Relaxed structures from a DFT study of interstitial O at the As core of the Frank partial of vacancy type in GaAs (F-43m)

They can include metastable forms and reference structures, such as a clean host or a free molecule. Learned potentials proposed many of the starting structures, and made any amorphous part.

The defect in the dipole's cell (As308Ga308O, charge -2), relaxed in r2SCAN:
617
Lattice="21.3215 -21.2769 -1.8854 20.0624 21.2769 1.9412 0 0 16.0337" pbc="T T T"
As 23.982 -11.878 0.047
Ga 26.312 -11.045 0.016
As 26.299 -8.583 0.034
Ga 28.545 -7.609 0.008
As 33.072 -7.463 0.028
Ga 7.866 -6.631 0.042
Ga 35.269 -6.271 0.049
As 28.512 -5.199 0.029
Ga 24.014 -4.545 0.042
As 7.917 -4.166 0.028
Ga 30.555 -3.875 0.041
As 35.278 -3.739 0.049
Ga 10.281 -3.594 -0.041
Ga 3.346 -2.965 0.031
As 24.107 -2.11 0.042
Ga 29.543 -1.694 0.041
Ga 26.368 -1.221 0.023
As 3.483 -0.485 0.045
As 37.704 -0.358 0.048
As 19.093 -18.345 0.092
Ga 21.479 -17.584 0.095
As 21.57 -15.12 0.075
Ga 23.929 -14.344 0.061
Ga 16.942 -14.1 0.076
As 17.003 -11.636 0.069
Ga 19.351 -10.95 0.063
Ga 12.43 -10.395 0.076
As 19.384 -8.5 0.062
As 12.447 -7.942 0.087
Ga 21.708 -7.757 0.051
Ga 14.816 -7.381 0.058
As 21.714 -5.311 0.054
As 14.848 -4.952 0.059
Ga 17.194 -4.325 0.068
Ga 37.633 -2.856 0.055
As 17.25 -1.909 0.095
Ga 19.561 -1.172 0.072
Ga 12.718 -0.578 0.098
Ga 14.976 2.107 0.235
As 12.628 1.733 0.906
Ga 9.493 7.541 1.779
As 7.365 6.166 1.919
As 14.066 7.641 1.916
As 9.539 10.019 1.853
Ga 11.692 11.312 1.898
Ga 27.476 -14.306 2.02
As 27.487 -11.797 2.033
Ga 29.709 -10.638 2
As 29.767 -8.167 2.029
Ga 25.159 -7.77 2.039
Ga 31.897 -6.796 2.037
As 25.155 -5.316 2.043
Ga 27.411 -4.378 2.028
As 31.891 -4.278 2.041
As 4.503 -3.84 2.031
Ga 6.893 -3.162 2.032
Ga 34.053 -2.941 2.047
As 27.728 -1.946 2.034
Ga 22.999 -1.249 2.05
As 7.168 -0.657 2.019
As 34.063 -0.306 2.04
Ga 4.812 0.317 2.015
Ga 31.875 0.996 2.031
As 22.996 1.178 2.047
Ga 25.299 1.956 2.035
As 4.978 2.814 1.999
As 32.152 3.481 2.021
Ga 7.417 3.583 2
Ga 34.536 4.035 2.023
As 25.301 4.363 2.026
Ga 27.644 4.932 2.022
Ga 20.822 5.3 2.034
As 34.646 6.522 2.012
As 27.722 7.365 2.005
As 20.84 7.74 1.996
Ga 30.099 7.871 2.007
Ga 23.152 8.48 1.998
Ga 16.307 8.568 1.966
As 30.124 10.327 1.998
As 23.185 10.923 1.983
As 16.302 11.016 1.951
Ga 25.524 11.608 1.988
Ga 18.602 11.855 1.967
As 25.562 14.053 1.976
As 18.632 14.314 1.956
Ga 20.969 15.097 1.966
As 21.037 17.556 1.958
As 22.676 -18.41 2.098
Ga 17.927 -17.491 2.093
As 25.121 -15.154 2.06
As 18.054 -15.012 2.08
Ga 20.417 -14.279 2.077
As 20.484 -11.815 2.066
As 13.547 -11.331 2.069
Ga 22.826 -11.049 2.051
Ga 15.901 -10.713 2.071
As 22.847 -8.589 2.053
As 15.926 -8.265 2.071
As 8.96 -7.562 2.053
Ga 18.274 -7.622 2.066
Ga 11.31 -6.951 2.061
As 18.299 -5.187 2.072
As 11.326 -4.472 2.064
Ga 20.613 -4.455 2.06
Ga 13.738 -4.105 2.07
As 20.694 -2.019 2.064
As 13.71 -1.716 2.084
Ga 16.087 -1.075 2.091
Ga 38.944 0.451 2.051
As 16.273 1.312 2.115
Ga 18.532 2.089 2.072
As 18.54 4.52 2.058
Ga 13.879 5.241 2.167
As 11.444 4.796 2.481
As 12.747 1.513 3.432
As 10.853 6.891 3.683
Ga 12.894 8.282 3.909
As 12.89 10.716 3.925
As 15.146 14.246 3.944
As 17.498 17.594 3.948
As 19.96 20.872 3.948
Ga 26.288 -11.049 4.039
As 26.289 -8.585 4.044
As 12.45 -7.932 4.042
Ga 28.52 -7.581 4.021
As 33.073 -7.471 4.046
As 28.499 -5.18 4.036
Ga 24.017 -4.547 4.05
Ga 30.556 -3.878 4.041
Ga 3.352 -2.96 4.026
Ga 29.543 -1.696 4.018
Ga 26.369 -1.227 4.047
As 3.497 -0.478 3.996
Ga 1.159 0.394 3.993
As 30.536 0.502 4.039
Ga 35.354 0.515 4.036
As 26.403 1.154 4.047
Ga 15.043 2.116 4.042
As 8.586 2.622 4.045
As 35.608 3.049 4.032
Ga 3.756 3.643 3.983
As 28.735 4.121 4.044
As 21.916 4.451 4.045
Ga 31.121 4.485 4.037
Ga 24.218 5.194 4.047
As 31.207 6.943 4.016
Ga 33.57 7.487 4.018
As 24.269 7.624 4.003
As 17.427 7.774 3.989
Ga 26.607 8.28 3.988
Ga 19.721 8.579 4
As 26.641 10.713 3.986
As 19.745 11.029 3.977
Ga 29.015 11.257 3.999
Ga 15.127 11.765 3.954
Ga 22.069 11.793 3.984
As 22.117 14.25 3.972
Ga 24.471 14.967 3.982
Ga 17.461 15.124 3.957
Ga 19.865 18.395 3.957
As 19.098 -18.345 4.098
Ga 21.487 -17.586 4.099
As 21.577 -15.122 4.08
Ga 23.94 -14.348 4.066
Ga 16.936 -14.105 4.079
As 23.968 -11.881 4.059
As 17.003 -11.641 4.073
Ga 19.353 -10.951 4.07
Ga 12.436 -10.385 4.058
As 19.385 -8.502 4.068
Ga 21.709 -7.759 4.059
Ga 14.818 -7.371 4.083
Ga 7.858 -6.632 4.057
Ga 35.272 -6.272 4.059
As 21.716 -5.313 4.061
As 14.845 -4.94 4.092
Ga 17.195 -4.327 4.079
As 7.902 -4.163 4.06
As 35.277 -3.74 4.05
Ga 37.632 -2.855 4.063
As 24.108 -2.113 4.055
As 17.254 -1.911 4.072
Ga 19.565 -1.169 4.06
Ga 12.716 -0.773 4.148
As 37.702 -0.357 4.052
Ga 8.251 0.13 4.14
As 19.576 1.261 4.099
Ga 21.869 2.017 4.054
As 15.149 4.511 4.095
Ga 17.41 5.339 4.053
Ga 10.272 -3.634 4.174
Ga 11.079 3.201 4.259
As 10.355 -1.222 4.816
Ga 28.616 1.83 4.801
Ga 9.574 7.318 5.784
As 9.596 9.875 5.842
As 7.352 6.14 5.898
As 13.989 7.521 5.946
Ga 11.683 11.302 5.93
Ga 27.494 -14.321 6.043
As 27.492 -11.807 6.037
Ga 29.717 -10.653 5.96
As 29.771 -8.175 6.004
Ga 31.893 -6.784 6.042
Ga 27.412 -4.375 6.046
As 31.888 -4.266 6.047
As 4.469 -3.851 6.038
As 27.748 -1.945 6.044
As 34.123 -0.336 6.048
Ga 4.666 0.337 6.025
Ga 31.934 0.875 6.04
Ga 25.229 1.915 6.042
As 4.949 2.818 5.995
As 32.148 3.417 6.03
Ga 7.387 3.588 6.006
Ga 34.519 4.026 6.033
As 25.345 4.344 6.03
Ga 27.671 5.065 6.026
Ga 20.798 5.288 6.048
As 34.641 6.514 6.024
As 27.708 7.462 6.012
As 20.852 7.732 6.001
Ga 30.103 7.889 6.014
Ga 16.24 8.508 5.987
Ga 23.161 8.48 6.005
As 30.132 10.341 6.006
As 23.187 10.921 5.99
As 16.281 10.975 5.965
Ga 25.53 11.586 5.997
Ga 18.586 11.838 5.977
As 25.562 14.038 5.989
As 18.624 14.303 5.964
Ga 20.965 15.093 5.972
As 21.04 17.555 5.961
As 22.676 -18.41 6.108
Ga 17.926 -17.489 6.097
As 25.127 -15.153 6.07
As 18.05 -15.009 6.084
Ga 20.41 -14.277 6.077
As 20.482 -11.814 6.075
As 13.537 -11.311 6.076
Ga 22.823 -11.046 6.067
Ga 15.9 -10.73 6.077
As 22.846 -8.587 6.063
As 15.929 -8.288 6.075
Ga 25.157 -7.765 6.051
As 8.974 -7.573 6.058
Ga 18.274 -7.631 6.075
Ga 11.36 -7.085 6.076
As 25.156 -5.313 6.054
As 18.298 -5.198 6.078
As 11.414 -4.661 6.082
Ga 20.61 -4.463 6.067
Ga 13.754 -4.018 6.1
Ga 6.839 -3.163 6.06
Ga 34.067 -2.954 6.055
As 20.67 -2.03 6.07
As 13.866 -1.583 6.142
Ga 22.978 -1.261 6.058
Ga 16.211 -1.032 6.093
As 6.926 -0.637 6.075
Ga 38.953 0.45 6.057
As 22.955 1.166 6.054
As 16.072 1.369 6.14
Ga 18.397 2.106 6.085
As 18.499 4.533 6.078
Ga 13.887 5.067 6.095
As 12.119 3.416 6.424
As 10.393 -1.183 7.343
Ga 28.616 1.834 7.274
As 10.704 6.845 7.846
Ga 12.826 8.191 7.948
As 12.873 10.658 7.941
As 26.297 -8.582 8.049
Ga 28.544 -7.609 8.03
As 28.511 -5.199 8.04
As 7.918 -4.173 8.043
Ga 10.282 -3.607 7.984
Ga 3.349 -2.96 8.043
Ga 26.369 -1.222 8.04
Ga 8.332 0.207 7.962
Ga 1.153 0.394 8.03
As 30.535 0.505 8.039
As 26.404 1.158 8.037
As 8.578 2.813 8.048
As 35.608 3.047 8.036
Ga 3.756 3.646 7.995
As 28.733 4.128 8.014
As 21.928 4.448 8.041
Ga 31.121 4.486 8.019
Ga 24.227 5.192 8.016
As 31.207 6.944 8.018
Ga 33.567 7.501 8.023
As 24.267 7.622 8.014
As 17.443 7.773 7.987
Ga 26.606 8.276 8.033
Ga 19.734 8.578 7.996
As 26.638 10.707 8.012
As 19.748 11.027 7.982
Ga 29.01 11.252 8.009
Ga 15.107 11.748 7.961
Ga 22.069 11.79 7.991
As 15.139 14.238 7.954
As 22.11 14.245 7.98
Ga 24.459 14.959 7.986
Ga 17.457 15.121 7.964
As 17.499 17.595 7.955
Ga 19.872 18.398 7.963
As 19.986 20.876 7.952
As 19.09 -18.344 8.103
Ga 21.475 -17.583 8.103
As 21.562 -15.12 8.079
Ga 23.917 -14.342 8.062
Ga 16.942 -14.1 8.092
As 23.98 -11.877 8.067
As 17.003 -11.636 8.086
Ga 19.352 -10.951 8.08
Ga 26.31 -11.042 8.057
Ga 12.43 -10.397 8.093
As 19.385 -8.501 8.08
As 12.448 -7.945 8.106
Ga 21.709 -7.758 8.07
As 33.068 -7.457 8.054
Ga 14.819 -7.391 8.075
Ga 7.866 -6.638 8.057
Ga 35.268 -6.269 8.072
As 21.715 -5.312 8.072
As 14.854 -4.965 8.08
Ga 24.016 -4.546 8.06
Ga 17.198 -4.331 8.084
Ga 30.555 -3.875 8.05
As 35.277 -3.737 8.067
Ga 37.633 -2.855 8.071
As 24.108 -2.111 8.059
As 17.257 -1.916 8.107
Ga 29.542 -1.694 8.051
Ga 19.567 -1.176 8.087
Ga 12.734 -0.608 8.116
As 3.488 -0.477 8.051
As 37.703 -0.357 8.063
Ga 35.355 0.515 8.06
As 19.584 1.254 8.054
Ga 21.874 2.014 8.057
As 15.1 4.518 8.146
Ga 17.375 5.34 8.094
Ga 14.965 2.106 8.238
Ga 10.756 4.329 8.219
As 12.639 1.689 8.912
Ga 9.436 7.6 9.757
As 9.512 10.056 9.905
Ga 11.687 11.32 9.94
Ga 27.401 -14.273 10.026
As 29.768 -8.151 10.046
Ga 27.414 -4.381 10.045
As 4.498 -3.845 10.045
Ga 6.888 -3.175 10.042
As 27.731 -1.949 10.049
As 7.156 -0.674 10.025
Ga 4.802 0.308 10.032
Ga 31.875 0.998 10.047
As 4.936 2.81 10.018
As 32.152 3.482 10.038
Ga 7.346 3.581 10.03
Ga 34.536 4.035 10.039
As 25.3 4.363 10.043
Ga 27.643 4.931 10.039
Ga 20.832 5.3 10.044
As 7.34 6.176 9.957
As 34.647 6.522 10.028
As 27.722 7.364 10.023
As 14.082 7.653 9.962
As 20.845 7.74 10.012
Ga 30.099 7.87 10.024
Ga 23.155 8.48 10.015
Ga 16.327 8.574 9.984
As 30.124 10.325 10.015
As 23.186 10.923 10
As 16.306 11.02 9.971
Ga 25.525 11.606 10.005
Ga 18.607 11.859 9.982
As 25.562 14.051 9.993
As 18.634 14.317 9.972
Ga 20.972 15.1 9.982
As 21.04 17.56 9.973
As 22.651 -18.414 10.111
Ga 17.93 -17.491 10.109
As 25.074 -15.158 10.064
As 18.056 -15.012 10.096
Ga 20.418 -14.28 10.092
As 20.483 -11.816 10.084
As 27.505 -11.777 10.063
As 13.548 -11.332 10.087
Ga 22.824 -11.05 10.073
Ga 15.902 -10.714 10.09
Ga 29.764 -10.626 10.124
As 22.849 -8.59 10.071
As 15.927 -8.266 10.092
Ga 25.162 -7.77 10.061
As 8.96 -7.563 10.07
Ga 18.275 -7.622 10.085
Ga 11.31 -6.952 10.079
Ga 31.888 -6.775 10.059
As 25.157 -5.317 10.061
As 18.3 -5.187 10.091
As 11.328 -4.474 10.086
Ga 20.614 -4.455 10.079
As 31.888 -4.26 10.055
Ga 13.742 -4.114 10.087
Ga 34.052 -2.933 10.064
As 20.695 -2.019 10.083
As 13.721 -1.729 10.101
Ga 23 -1.25 10.068
Ga 16.09 -1.077 10.095
As 34.064 -0.301 10.057
Ga 38.944 0.452 10.064
As 22.997 1.178 10.065
As 16.282 1.308 10.105
Ga 25.3 1.955 10.052
Ga 18.537 2.086 10.08
As 18.553 4.517 10.061
Ga 13.989 5.253 10.19
As 11.554 4.767 10.628
As 12.694 1.587 11.408
As 10.844 6.963 11.604
Ga 28.53 -7.578 12.048
Ga 3.343 -2.97 12.04
Ga 29.543 -1.693 12.036
As 3.482 -0.492 12.007
Ga 1.15 0.39 12.007
Ga 15.012 2.064 12.021
As 8.458 2.556 12.046
As 35.61 3.05 12.048
Ga 3.72 3.637 12.012
As 31.208 6.943 12.034
Ga 33.572 7.486 12.036
As 24.269 7.624 12.021
As 17.438 7.772 12.005
Ga 12.901 8.314 11.951
Ga 26.607 8.28 12.006
Ga 19.728 8.581 12.018
As 12.887 10.745 11.969
As 26.641 10.712 12.003
As 19.746 11.03 11.993
Ga 29.015 11.256 12.016
Ga 15.126 11.768 11.973
Ga 22.069 11.793 12.001
As 15.148 14.25 11.964
As 22.115 14.249 11.989
Ga 24.468 14.964 11.998
Ga 17.461 15.125 11.974
As 17.498 17.596 11.965
Ga 19.864 18.395 11.972
As 19.958 20.871 11.959
As 19.095 -18.345 12.118
Ga 21.483 -17.588 12.123
As 21.571 -15.124 12.1
Ga 23.93 -14.348 12.09
Ga 16.941 -14.105 12.099
As 23.969 -11.881 12.08
As 17.003 -11.641 12.092
Ga 26.293 -11.051 12.064
Ga 19.352 -10.952 12.089
Ga 12.436 -10.384 12.075
As 26.295 -8.584 12.065
As 19.386 -8.502 12.087
As 12.45 -7.932 12.06
Ga 21.711 -7.759 12.077
Ga 14.817 -7.368 12.104
As 33.083 -7.425 12.062
Ga 7.86 -6.627 12.073
Ga 35.276 -6.252 12.076
As 21.717 -5.313 12.08
As 28.5 -5.177 12.057
As 14.843 -4.936 12.115
Ga 24.019 -4.547 12.068
Ga 17.192 -4.321 12.096
As 7.905 -4.159 12.075
Ga 30.556 -3.874 12.061
As 35.28 -3.727 12.067
Ga 37.634 -2.849 12.079
As 24.109 -2.112 12.074
As 17.249 -1.904 12.089
Ga 19.561 -1.167 12.077
Ga 26.372 -1.227 12.065
Ga 12.752 -0.697 12.132
As 37.705 -0.352 12.069
As 30.536 0.505 12.056
Ga 35.356 0.518 12.053
As 26.402 1.154 12.066
As 19.572 1.263 12.114
Ga 21.866 2.017 12.071
As 28.734 4.122 12.062
As 15.212 4.467 12.106
As 21.915 4.452 12.061
Ga 31.121 4.485 12.055
Ga 24.218 5.193 12.064
Ga 17.448 5.337 12.062
Ga 10.276 -3.614 12.191
Ga 8.232 0.076 12.15
Ga 10.752 3.466 12.573
As 10.375 -1.2 12.821
Ga 28.615 1.831 12.819
Ga 9.561 6.58 13.681
O 9.858 4.718 13.764
Ga 29.793 -10.661 13.907
As 7.155 6.103 13.905
As 9.722 9.819 13.871
Ga 11.618 11.368 13.948
As 27.526 -11.792 14.048
As 29.78 -8.175 14.031
Ga 4.636 0.32 14.041
As 4.891 2.787 14.013
As 32.149 3.418 14.047
Ga 7.314 3.579 14.009
As 25.342 4.345 14.049
Ga 27.669 5.066 14.044
As 34.645 6.514 14.042
As 13.978 7.461 13.956
As 27.708 7.463 14.03
As 20.853 7.732 14.02
Ga 30.103 7.89 14.032
Ga 16.225 8.483 13.998
Ga 23.162 8.481 14.023
As 30.132 10.342 14.023
As 23.187 10.922 14.007
As 16.274 10.958 13.98
Ga 25.53 11.588 14.013
Ga 18.578 11.827 13.993
As 25.563 14.04 14.006
As 18.619 14.295 13.981
Ga 20.959 15.086 13.989
As 21.032 17.549 13.977
As 22.67 -18.412 14.136
Ga 17.927 -17.49 14.119
As 25.111 -15.157 14.099
As 18.053 -15.01 14.106
Ga 20.415 -14.279 14.102
Ga 27.461 -14.295 14.077
As 20.481 -11.815 14.094
As 13.537 -11.31 14.093
Ga 22.821 -11.048 14.084
Ga 15.9 -10.727 14.096
As 22.848 -8.588 14.081
As 15.928 -8.285 14.095
Ga 25.16 -7.766 14.067
As 8.974 -7.568 14.076
Ga 18.272 -7.626 14.092
Ga 11.359 -7.08 14.092
Ga 31.886 -6.772 14.059
As 25.157 -5.313 14.073
As 18.295 -5.193 14.096
As 11.412 -4.655 14.096
Ga 20.608 -4.46 14.084
Ga 27.414 -4.374 14.066
As 31.887 -4.254 14.069
Ga 13.746 -3.994 14.114
As 4.46 -3.858 14.056
Ga 6.828 -3.17 14.076
Ga 34.067 -2.948 14.073
As 20.666 -2.026 14.088
As 27.75 -1.944 14.066
Ga 22.976 -1.26 14.075
Ga 16.204 -1.027 14.113
As 6.9 -0.657 14.089
As 34.125 -0.332 14.066
Ga 38.954 0.45 14.076
Ga 31.934 0.876 14.057
As 22.95 1.168 14.073
As 16.061 1.373 14.148
Ga 25.226 1.915 14.06
Ga 18.386 2.106 14.098
Ga 34.521 4.026 14.051
As 18.505 4.534 14.102
Ga 13.947 4.979 14.108
Ga 20.802 5.288 14.068
As 13.853 -1.555 14.15
As 12.354 3.108 14.377
Ga 28.616 1.834 15.292
As 10.382 -1.169 15.352
Ga 10.645 4.367 15.526
As 10.703 6.891 15.816
Ga 12.818 8.213 15.93
As 12.877 10.68 15.924
Ga 8.305 0.212 15.961
As 8.556 2.775 16.013
Ga 3.751 3.637 16.021
As 28.734 4.129 16.031
Ga 31.121 4.486 16.036
Ga 24.224 5.193 16.036
As 31.208 6.945 16.035
Ga 33.568 7.501 16.04
As 24.267 7.623 16.032
As 17.436 7.772 16.005
Ga 19.727 8.576 16.012
As 26.638 10.709 16.029
As 19.743 11.025 16
Ga 29.009 11.256 16.026
Ga 15.104 11.748 15.975
Ga 22.065 11.787 16.008
As 15.142 14.24 15.967
As 22.105 14.241 15.997
Ga 24.454 14.955 16.003
Ga 17.457 15.121 15.981
As 17.499 17.595 15.972
Ga 19.871 18.397 15.981
As 19.985 20.874 15.971
Ga 1.152 0.392 16.052
As 30.535 0.505 16.056
Ga 35.356 0.515 16.079
As 26.404 1.159 16.054
As 19.572 1.258 16.074
Ga 21.866 2.015 16.077
As 35.61 3.047 16.056
As 21.923 4.449 16.064
Ga 17.374 5.341 16.117
Ga 26.605 8.277 16.051
As 15.105 4.519 16.198
